{"formula": "tetragonal cesium thallium silver selenide (CsTlAg₂Se₂)", "sg": "P4mm", "xc": "DFT-HSE06", "calculated least direct gap [eV]": 1.82}
{"formula": "hexagonal europium gold germanide (EuAuGe)", "sg": "P6₃/mmc", "xc": "DFT-r2SCAN", "energy of formation [eV per atom]": -0.78}
{"formula": "rhombohedral Na₃Po₂Se₄Y₃", "sg": "R3m", "xc": "r2SCAN+rVV10", "energy of formation [eV per atom]": -1.73}
{"formula": "PbSO3", "sg": "P21/m", "xc": "r2SCANh", "calculated band gap [eV]": 4.43}